DFT results

Within r2SCAN+rVV10, yttrium oxide iodide (R-3m) is found to have a harmonic average of the effective mass of holes over crystal directions of 0.705 mₑ.
Within LDA, MgCdRh8Zn4Sn2 (I4/mmm) (keeping the MgCdRh8Zn4Ge2 lattice) is found to have a calculated band-gap energy of 0.00 eV.